First-principles data

## amorphous In-Zn oxide (In:Zn = 2:1), O atom (bonded to 4 In at 2.11 to 2.24 Å) (the lower in coupling of 2 such), defect-free, quenched sample 7
r2SCAN results
remark: such values missed their lab check; a learned potential made the glass
oxygen-17 quadrupolar coupling C_Q: 1.53 MHz
quadrupolar asymmetry parameter ηQ: 0.61

## amorphous indium gallium zinc oxide with an atomic ratio of In:Ga:Zn = 3:1:1, O atom (bonded to 4 In; to 3 In without the defect; 2.70 Å from the defect) at interstitial H (charge -1; as H on metal; nearest metals In at 1.8 Å, In at 2.2 Å, In at 2.8 Å, Ga at 3.6 Å and In at 3.6 Å)
r2SCAN results
remark: such values missed their lab check; a learned potential made the glass; the structure isn't a minimum in HSE06; usually not the lowest form at this charge; includes a lasting rearrangement of the glass
oxygen-17 quadrupolar coupling C_Q: 6.02 MHz
quadrupolar asymmetry parameter ηQ: 0.56

## non-crystalline In-Ga oxide of metal composition In:Ga = 1:5, O atom (bonded to 2 Ga at 1.79 to 1.82 Å), defect-free, quenched sample 4
r2SCAN results
remark: such values missed their lab check; a learned potential made the glass
oxygen-17 quadrupolar coupling C_Q: -6.74 MHz
quadrupolar asymmetry parameter ηQ: 0.66

## amorphous indium gallium zinc oxide with an atomic ratio of In:Ga:Zn = 1:4:1, O atom (bonded to 3 Ga and 1 Zn; 3.49 Å from the defect) at an O vacancy holding two H (charge 0; as two H on metals; the missing O was bonded to 1 In, 1 Ga and 2 Zn; nearest metals Zn at 1.9 Å, Zn at 2.0 Å, In at 2.2 Å, Ga at 2.3 Å and Ga at 3.6 Å)
LAK on r²SCAN geometries results
remark: such values missed their lab check; a learned potential made the glass; includes a lasting rearrangement of the glass
oxygen-17 quadrupolar coupling C_Q: -2.82 MHz

## non-crystalline In-Ga oxide of metal composition In:Ga = 2:1, O atom (bonded to 2 In and 2 Ga; 3.44 Å from the defect) at interstitial H (charge -1; as a hydroxyl; nearest metals Ga at 2.6 Å, In at 2.7 Å, In at 2.7 Å, In at 2.8 Å and Ga at 3.0 Å)
r2SCAN results
remark: such values missed their lab check; a learned potential made the glass; it may ionize in a larger cell; metals trap two of the electrons, and in HSE06 such forms are almost never as stable as charge +1
oxygen-17 quadrupolar coupling C_Q: 1.95 MHz
quadrupolar asymmetry parameter ηQ: 0.75

## non-crystalline In-Zn oxide of metal composition In:Zn = 5:1, O atom (bonded to 3 In; to 4 In without the defect; 3.20 Å from the defect) at an O vacancy with one H 2.3 Å away (charge -1; as H on metal; the missing O was bonded to 1 In and 2 Zn; the metals nearest to the vacant site are Zn at 1.5 Å, Zn at 1.6 Å, In at 1.8 Å, In at 3.0 Å and In at 3.7 Å)
HSE06 on r²SCAN geometries results
remark: such values missed their lab check; a learned potential made the glass; it may ionize in a larger cell; metals trap two of the electrons, and in HSE06 such forms are almost never as stable as charge +1
oxygen-17 quadrupolar coupling C_Q: 4.74 MHz

## amorphous indium gallium zinc oxide with an atomic ratio of In:Ga:Zn = 3:2:1, O atom (of a hydroxyl; neighbours Ga at 1.95 Å (which has 4 O), In at 2.20 Å (5 O), In at 2.35 Å (6 O); H at 0.990 Å; 0.99 Å from the defect) at interstitial H (charge +1; as a hydroxyl; nearest metals Ga at 2.4 Å, In at 2.5 Å, In at 2.8 Å, In at 2.9 Å and In at 3.0 Å)
LAK on r²SCAN geometries results
remark: such values missed their lab check; a learned potential made the glass; the sign means little, as η is near 1
oxygen-17 quadrupolar coupling C_Q: -5.01 MHz
quadrupolar asymmetry parameter ηQ: 0.76

## a-In2O3, O atom (bonded to 4 In; 2.70 Å from the defect) at interstitial H (charge -1; as H on metal; nearest metals In at 1.9 Å, In at 2.1 Å, In at 2.9 Å, In at 3.3 Å and In at 3.4 Å)
LAK on r²SCAN geometries results
remark: such values missed their lab check; a learned potential made the glass; usually not the lowest form at this charge
oxygen-17 quadrupolar coupling C_Q: 1.54 MHz

## non-crystalline In-Zn oxide of metal composition In:Zn = 1:2, O atom (bonded to 2 In and 2 Zn; 3.68 Å from the defect) at interstitial H (charge +1; as a hydroxyl; nearest metals Zn at 2.3 Å, Zn at 2.4 Å, In at 2.5 Å, Zn at 2.5 Å and Zn at 2.6 Å)
LAK on r²SCAN geometries results
remark: such values missed their lab check; a learned potential made the glass
oxygen-17 quadrupolar coupling C_Q: 2.76 MHz

## non-crystalline Ga-Zn oxide of metal composition Ga:Zn = 1:1, O atom (bonded to 1 Ga and 3 Zn; 3.75 Å from the defect) at an O vacancy holding two H (charge +2; as one H on metal and a hydroxyl; the missing O was bonded to 2 Ga and 1 Zn; nearest metals Ga at 1.7 Å, Ga at 1.9 Å, Zn at 2.3 Å, Zn at 2.7 Å and Ga at 3.4 Å)
HSE06 on r²SCAN geometries results
remark: such values missed their lab check; a learned potential made the glass
oxygen-17 quadrupolar coupling C_Q: -3.00 MHz

## amorphous indium gallium zinc oxide with an atomic ratio of In:Ga:Zn = 2:3:1, O atom (bonded to 2 In and 1 Ga; 3.17 Å from the defect) at an O vacancy (charge 0; the missing O was bonded to 1 In, 2 Ga and 1 Zn; nearest metals In at 1.6 Å, Ga at 1.7 Å, Ga at 2.3 Å, Zn at 2.8 Å and Ga at 3.4 Å)
r2SCAN results
remark: such values missed their lab check; a learned potential made the glass; the sign means little, as η is near 1
oxygen-17 quadrupolar coupling C_Q: 1.85 MHz
quadrupolar asymmetry parameter ηQ: 0.93

## non-crystalline In-Ga oxide of metal composition In:Ga = 3:1, O atom (bonded to 4 In; 3.84 Å from the defect) at interstitial H (charge +1; as a hydroxyl; nearest metals In at 2.6 Å, In at 2.6 Å, In at 2.6 Å, In at 2.8 Å and In at 3.2 Å)
LAK on r²SCAN geometries results
remark: such values missed their lab check; a learned potential made the glass; includes a lasting rearrangement of the glass; the sign means little, as η is near 1
oxygen-17 quadrupolar coupling C_Q: 3.18 MHz

## non-crystalline Ga-Zn oxide of metal composition Ga:Zn = 1:5, O atom (bonded to 4 Zn; 1.81 Å from the defect) at an O vacancy (charge +2; the missing O was bonded to 4 Zn; nearest metals Zn at 1.6 Å, Zn at 1.9 Å, Zn at 2.2 Å, Zn at 2.5 Å and Zn at 3.1 Å)
LAK on r²SCAN geometries results
remark: such values missed their lab check; a learned potential made the glass; includes a lasting rearrangement of the glass
oxygen-17 quadrupolar coupling C_Q: 2.54 MHz

## amorphous In-Zn oxide (In:Zn = 1:3), O atom (bonded to 1 In and 2 Zn; 3.28 Å from the defect) at an O vacancy with one H 3.2 Å away (charge -1; as H on metal; the missing O was bonded to 4 Zn; the metals nearest to the vacant site are Zn at 1.5 Å, Zn at 1.6 Å, Zn at 2.0 Å, Zn at 2.7 Å and Zn at 3.2 Å)
r2SCAN results
remark: such values missed their lab check; a learned potential made the glass; it may ionize in a larger cell; metals trap two of the electrons, and in HSE06 such forms are almost never as stable as charge +1
oxygen-17 quadrupolar coupling C_Q: 5.40 MHz
quadrupolar asymmetry parameter ηQ: 0.32

## amorphous indium gallium zinc oxide with an atomic ratio of In:Ga:Zn = 10:1:1, O atom (bonded to 3 In; 3.99 Å from the defect) at an O vacancy (charge +2; the missing O was bonded to 2 In and 1 Zn; nearest metals Zn at 2.2 Å, In at 2.3 Å, In at 2.9 Å, Ga at 3.0 Å and In at 3.6 Å)
LAK on r²SCAN geometries results
remark: such values missed their lab check; a learned potential made the glass
oxygen-17 quadrupolar coupling C_Q: 3.71 MHz

## non-crystalline In-Zn oxide of metal composition In:Zn = 1:1, O atom (bonded to 1 In and 3 Zn; 3.49 Å from the defect) at an O vacancy holding one H (charge -1; as H on metal; the missing O was bonded to 1 In and 2 Zn; nearest metals Zn at 1.7 Å, In at 1.9 Å, Zn at 2.0 Å, Zn at 3.1 Å and Zn at 3.4 Å)
r2SCAN results
remark: such values missed their lab check; a learned potential made the glass; it may ionize in a larger cell; metals trap two of the electrons, and in HSE06 such forms are almost never as stable as charge +1
oxygen-17 quadrupolar coupling C_Q: 3.23 MHz
quadrupolar asymmetry parameter ηQ: 0.49

## non-crystalline In-Ga oxide of metal composition In:Ga = 1:2, O atom (bonded to 2 In and 2 Ga at 1.88 to 2.36 Å), defect-free, quenched sample 6
HSE06 on r²SCAN geometries results
remark: such values missed their lab check; a learned potential made the glass
oxygen-17 quadrupolar coupling C_Q: -2.54 MHz

## a-Ga2O3, O atom (bonded to 3 Ga; 3.17 Å from the defect) at an O vacancy (charge 0; the missing O was bonded to 3 Ga; nearest metals Ga at 1.4 Å, Ga at 1.7 Å, Ga at 2.5 Å, Ga at 3.3 Å and Ga at 3.4 Å)
LAK on r²SCAN geometries results
remark: such values missed their lab check; a learned potential made the glass
oxygen-17 quadrupolar coupling C_Q: 5.34 MHz

## non-crystalline Ga-Zn oxide of metal composition Ga:Zn = 5:1, O atom (bonded to 3 Ga at 1.94 to 1.97 Å), defect-free, quenched sample 6
HSE06 on r²SCAN geometries results
remark: such values missed their lab check; a learned potential made the glass
oxygen-17 quadrupolar coupling C_Q: 3.24 MHz

## amorphous In-Ga-Zn oxide (In:Ga:Zn = 1:3:2), O atom (bonded to 2 Ga and 1 Zn at 1.83 to 2.03 Å), defect-free, quenched sample 6
r2SCAN results
remark: such values missed their lab check; a learned potential made the glass
oxygen-17 quadrupolar coupling C_Q: 5.41 MHz
quadrupolar asymmetry parameter ηQ: 0.23

## amorphous Ga-Zn oxide (Ga:Zn = 2:1), O atom (bonded to 2 Ga and 1 Zn; 2.88 Å from the defect) at interstitial H (charge -1; as H on metal; nearest metals Ga at 1.6 Å, Ga at 2.7 Å, Zn at 2.8 Å, Zn at 3.0 Å and Ga at 3.0 Å)
LAK on r²SCAN geometries results
remark: such values missed their lab check; a learned potential made the glass; usually not the lowest form at this charge; includes a lasting rearrangement of the glass
oxygen-17 quadrupolar coupling C_Q: -3.26 MHz

## amorphous In-Ga-Zn oxide (In:Ga:Zn = 5:1:6), O atom (bonded to 2 In and 2 Zn; 3.26 Å from the defect) at an O vacancy holding one H (charge -1; as H on metal; the missing O was bonded to 1 In and 2 Zn; nearest metals Zn at 1.9 Å, Zn at 2.0 Å, In at 2.4 Å, In at 2.7 Å and Zn at 2.8 Å)
r2SCAN results
remark: such values missed their lab check; a learned potential made the glass; metals trap two of the electrons, and in HSE06 such forms are almost never as stable as charge +1
oxygen-17 quadrupolar coupling C_Q: 1.72 MHz
quadrupolar asymmetry parameter ηQ: 0.69

## non-crystalline Ga-Zn oxide of metal composition Ga:Zn = 1:2, O atom (bonded to 1 Ga and 3 Zn; 2.87 Å from the defect) at an O vacancy holding two H (charge 0; as two H on metals; the missing O was bonded to 1 Ga and 3 Zn; nearest metals Ga at 1.8 Å, Zn at 2.1 Å, Zn at 2.2 Å, Zn at 3.1 Å and Zn at 3.2 Å)
HSE06 on r²SCAN geometries results
remark: such values missed their lab check; a learned potential made the glass; includes a lasting rearrangement of the glass
oxygen-17 quadrupolar coupling C_Q: -3.11 MHz

## amorphous indium gallium zinc oxide with an atomic ratio of In:Ga:Zn = 1:2:1, O atom (bonded to 1 In, 1 Ga and 1 Zn; 3.25 Å from the defect) at interstitial H (charge -1; as a hydroxyl; nearest metals Ga at 2.3 Å, Ga at 2.4 Å, In at 2.5 Å, Ga at 2.6 Å and In at 2.9 Å)
HSE06 on r²SCAN geometries results
remark: such values missed their lab check; a learned potential made the glass; metals trap two of the electrons, and in HSE06 such forms are almost never as stable as charge +1; includes a lasting rearrangement of the glass; the sign means little, as η is near 1
oxygen-17 quadrupolar coupling C_Q: -4.76 MHz

## non-crystalline In-Ga oxide of metal composition In:Ga = 1:1, O atom (bonded to 2 In and 1 Ga at 1.79 to 2.17 Å), defect-free, quenched sample 6
HSE06 on r²SCAN geometries results
remark: such values missed their lab check; a learned potential made the glass
oxygen-17 quadrupolar coupling C_Q: 5.56 MHz

## amorphous indium gallium zinc oxide with an atomic ratio of In:Ga:Zn = 1:3:6, O atom (bonded to 1 Ga and 2 Zn at 1.81 to 1.94 Å), defect-free, quenched sample 7
r2SCAN results
remark: such values missed their lab check; a learned potential made the glass
oxygen-17 quadrupolar coupling C_Q: 4.31 MHz
quadrupolar asymmetry parameter ηQ: 0.69